olivine AsLiMnO4 / HSE06 (remark: not the ground state) / net moment 0.71 μB per atom
C2Ge3Si3Sn2 in Cm, Ga(Sn) (3-fold site), 1/6 substitution / r2SCAN / substitution energy -0.57 eV
GaAl2N3 in P-3m1, (11-20) surface, 5.8 Å film / PBEsol+D3 / ionization potential 4.69 eV
IrNiSi2 in Pmn21 / PBEsol / density of states within about 0.2 eV of the Fermi level 0.174 states/eV per atom